Compound  Symmetry  Case  Theory  Remark  Result
short-circuited Cr/BaTiO₃/Cr heterostructure (tetragonal P4mm film, all layers (001)-oriented)  -  16 cation planes thick, ending in TiO2 below and BaO above, bcc Cr strained to fit the film, abrupt single-domain model, polarized away from the top interface  RPBE on r²SCAN+rVV10 geometries  not checked against measurements; carriers spilled into the film in r2SCAN+rVV10, so barriers and fields reflect a pinned band edge, not the interface  out-of-plane internal field E_int in the film (positive if parallel to the polarization) 1.4 MV/cm
Ag/Au(100), single adatom at a close-packed step  -  -  GGA-PBEsol  -  E(step foot) − E(terrace) -0.215 eV
4H-SiC  -  Ti replacing Si paired with S replacing C (Ti_Si–S_C), lowest-energy structure taken separately for each charge  HSE  not checked against measurements  minimum principal component of the elastic dipole tensor for q = 0 (positive = expansive) 14.5 eV; intermediate principal elastic dipole component, charge 0 (sign convention: positive = expansive) 26.3 eV; largest principal value of the elastic dipole tensor in charge state 0 (positive for lattice expansion) 26.3 eV
amorphous InGaZnO₄ with a surface OH density of 6.9 nm⁻²  -  loss peak (mostly the O-H stretch of hydrogen-bonded OH bonded to Ga and In) in the infrared difference spectrum (after less before, reacting groups only, field normal to the surface, 20 cm-1 line width) of the step O-ZrCl3* + H2O → O-ZrCl2(OH)* + HCl (earlier: ZrCl4 binds at O-H and loses Cl as HCl), 1.2 nm² surface cell  r²SCAN+rVV10  not checked against measurements; one small patch, and a learned potential made the glass; other bonds also changed, which the equation doesn't show; the product may have lower forms  magnitude of the negative IR difference peak per cell, as the intensity of one line of equal height 13 km/mol
the reaction AlH(Cp)* → Al(Cp)* + H* on Al/Cu-terminated θ-CuAl2(101)  -  -  harmonic transition-state theory on optB88-vdW//rev-vdW-DF2  the same calculation in rev-vdW-DF2 missed its lab check on barriers; no saddle, as the path falls straight to the products  log₁₀ of the forward rate constant kf (s⁻¹) at 200 °C 10.7; log₁₀ of the forward rate constant kf (s⁻¹) at 300 °C 11.0; log₁₀ of the forward rate constant kf (s⁻¹) at 400 °C 11.3; log10 of the reverse rate constant in s⁻¹ at 300 °C, per site at unit coverages 9.8
post-reaction complex for the gas-phase ligand metathesis PtF₆ + Al(CH₃)₂Cl → PtClF₅ + Al(CH₃)₂F  -  spin multiplicity 3  ωB97X-D3(BJ)  -  S − ΣS(free reactants) at 298 K, 1 bar -138.0 J/(mol K); F–Al bond length for the shorter additional bond between the two reactants 1.84 Å; MBO(F–Al) for the shorter additional inter-reactant bond 0.60; d(F–Al) of the longer extra bond linking the two reactants 1.89 Å; Mayer BO (F-Al, longer additional reactant–reactant bond) 0.53; bond length d_F–Cl of the additional bond between the two reacting species 4.07 Å
wurtzite AlN  P63mc  vacancy of Al next to a vacancy of N, net spin 1 μB at charge +3 and 0 μB at charge +2, in a metastable form at charge +2  HISS  the spin is unsure; may be a broken-symmetry spin state; this method missed its lab check  (3+/2+) triple donor level above the valence band 1.03 eV; (3+/2+) triple donor level below the conduction band 5.59 eV
β-Ga₂O₃  C2/m  Pd replacing Ga (Pd_Ga), at the Ga site with 6 O neighbors (average distance 2.00 Å), spin moment 1 μB in the 0 charge state and 2 μB in the -1 charge state  HSE  the host also self-traps holes; such energies were too low in their lab check  Eem for hole capture at q = -1 (vertical, if radiative) 1.92 eV
subsurface H_i beneath Si/Ti-terminated Ti₅Si₃(0001)  -  H: 2.1 at./nm², strongest-binding site 2.15–4.3 Å deep  rev-vdW-DF2  -  frozen-host frequency of the lowest-lying of the three vibrational modes of the hydrogen atom 667 1/cm; intermediate frequency among the three frozen-host vibrational modes of the hydrogen atom 675 1/cm; ν_max(H) (highest of 3 modes, fixed host) 695 1/cm
α-Al₂O₃  R3̄c  Mg replacing Al paired with Mg replacing Al (Mg_Al–Mg_Al), charge -1, spin 1/2, about C1 symmetry, nucleus: O with 4 Al at 1.87 to 2.02 Å, 2.51 Å from the atom with the most spin  PBEsol on HSE06 geometries  -  ¹⁷O isotropic hyperfine coupling constant -9.16 MHz; A_dip(¹⁷O) (A∥ = A_iso + 2A_dip) -21.6 MHz; ∫(ρ↑ − ρ↓) dV over the atom's Voronoi cell 0.134 electrons
the gas-phase dissociative electron attachment e⁻ + MgCp2(NH3) → MgCp(NH3) + Cp⁻  -  -  B2GP-PLYP-D3(BJ)//ωB97X-D3(BJ)  not checked against measurements  0 K thermochemical threshold energy 1.60 eV
wurtzite AlN with 16.7% Zn and 16.7% Zr on the cation sublattice  -  (0001) thin film, in-plane biaxial strain +3%, one Al₃₂Zn₈Zr₈N₄₈ quasirandom supercell, homogeneous ferroelectric switching along the path through the planar h-BN-like configuration  GGA-PBEsol  the same calculation in r2SCAN+rVV10 missed its lab check; real films switch at far lower fields  intrinsic coercive field from max. dE/dP along the path, forward switching 13.7 MV/cm; ideal coercive field from the steepest point of the switching energy profile, backward 13.2 MV/cm
hydroxylated monoclinic HfO2(-111), with 2.3 terminal OH and 2.3 bridging OH per nm²  -  surface O atom (bonded to Hf, and to Si of the adsorbate; 0.1 Å above the adsorbate-free surface's top heavy atom) beside reacted SiMeCl3 (split into CH3Cl2Si (on Hf and O) and Cl (on Hf)), coverage 0.76 per nm²  r²SCAN ΔSCF on r²SCAN+rVV10 geometries  its lab check passed, but had no case like this; other products may be lower  O 1s BE (vs. E_vac of the adsorbate-free surface, one-point calibration to experiment) 535.97 eV; O 1s CLS relative to the substrate component 0.77 eV; O 1s core-level shift excluding final-state screening, relative to the same line of the substrate 0.03 eV; final-state component of the O 1s CLS (referenced to the substrate line) 0.74 eV
one Na adatom on Cl/Si(100)-(2×1) with Cl–Si–Si–Cl dimers  -  -  GGA-PBEsol  the same calculation in r2SCAN+rVV10 missed its lab check on metal adatoms  adsorption energy relative to the free atom (negative = bound) -2.388 eV
CH₃O* on O-precovered Mo(110), 10.7 O nm⁻²  -  supercell area of 1.12 nm²  rev-vdW-DF2  the layer rearranges into a lower form than its reference; the layer has a lower arrangement that the search missed  sum of net atomic Bader charges over the adsorbate -0.47 e; adsorption-induced work function change -0.56 eV; highest harmonic wavenumber of the adsorbate 3056 1/cm
titanium silicide (TiSi₂)  Fddd  Sc replacing Ti (Sc_Ti), element-rich limits at μi = μi(pure element) or where a vacancy formation energy reaches zero, other compounds neglected  r²SCAN  not checked against measurements  heat of solution of bulk scandium at the Ti-rich limit 0.89 eV; heat of solution of bulk scandium at the Si-rich limit -0.70 eV
quartz (SiO₂)  P3₂21  interstitial Li atom paired with Al replacing Si (Liᵢ–Al_Si), charge 0, atom: O with 1 Si at 1.60 Å, 1 Al at 1.77 Å and 1 Li at 1.92 Å, 1.8 Å from the defect  r²SCAN  -  net Bader charge on O in the ground state -1.62 e; shift in the QTAIM atomic charge of O from its value in the defect-free crystal 0.00 e
clean (111) surface of copper  -  one impact of a neutral 5 eV F atom, normal incidence, aim line 0.71 Å off one topmost Cu and 1.90 Å off a second topmost Cu, 0 K, frame of greatest force on the projectile  r²SCAN molecular dynamics  the total energy wasn't well conserved; one trajectory, not a mean  projectile kinetic energy Ek 2.41 eV
La/Ga co-doped BaTiO₃ perovskite (2 La replacing Ba and 2 Ga replacing Ti per 8 f.u.)  -  single SQS realization, stress-free, space group Cm, pseudocubic a ≤ b ≤ c, single-domain, 0 K, fixed-strain (clamped) response  r²SCAN+rVV10 with PBEsol's Born charges and ε∞  this method missed its lab check; the cell is polar, so this may be a frozen ferroelectric's response  mean static relative permittivity 117; εs along a 225; b-axis static dielectric constant 63.8; static dielectric tensor component εcc 63.8
NbAl₃ intermetallic  I4/mmm  Au diffusing by the vacancy mechanism, occupying the Al lattice site, associated with a missing Al atom  optB86b-vdW on r²SCAN geometries  not checked against measurements; activation energies built on it missed their lab check  migration barrier within the (001) plane 1.53 eV; upper bound on the 3D migration barrier 1.69 eV; highest saddle-point energy for solute jumps, relative to the most stable solute–vacancy pair 1.53 eV
Ga(CH3)3* on clean IrO₂(110)  -  coverage 0.83 per nm², reacted: split into GaC2H6 (on Ir and O) and CH3 (on Ir), 1 Ga-C bond opened  rev-vdW-DF2  the same calculation in r2SCAN+rVV10 missed its lab check; the thin slab distorts; other products may be lower  reactive adsorption energy E_ads vs. gas-phase adsorbate (more negative = stronger binding) -3.77 eV
In₂O₃ (Ia-3) doped on O sites at an atomic ratio Se/(Se + O) = 4.17% (1.9×10²¹ cm⁻³)  -  periodically repeated neutral dopants, lattice constants fixed at the undoped r2SCAN values, no SOC  LAK on r²SCAN geometries  not checked against measurements  energy shift upon doping of the lowest component of the split valence band maximum -0.134 eV; spectral weight (SW) of the lowest of the levels split from the top of the valence band 19 %; dopant-induced energy shift of the second-lowest-lying state split from the valence-band edge -0.013 eV; spectral weight of the second-lowest VBM-derived level 61 %; doping-induced shift of the third-lowest split valence band edge level 0.684 eV; spectral weight of level 3 (third-lowest in energy) of the split valence band edge 7 %
wurtzite-structure ZnO with 8.33% of its cation sites occupied by Cd  -  (0001) film, +3% epitaxial strain, one Zn₄₄Cd₄O₄₈ SQS supercell  DFT-LDA  the same calculation in r2SCAN+rVV10 missed its lab check  high-frequency dielectric constant perpendicular to the c axis 5.48; ε∞ (E ∥ c) 5.34
MoO₂Cl₂ on Si-terminated tetragonal MoSi₂(112) with 5.6 preadsorbed I atoms per nm²  -  supercell area of 1.24 nm²  RPBE//rev-vdW-DF2  the same calculation in rev-vdW-DF2 missed its lab check on clean surfaces; the surface itself rearranges; the layer rearranges into a higher form than its reference, and a lower one may exist; an adsorbed state may be short-lived; the search may have missed a lower arrangement of the layer  change in adsorbate binding energy from the clean surface (positive = weakened, negative = strengthened) 2.43 eV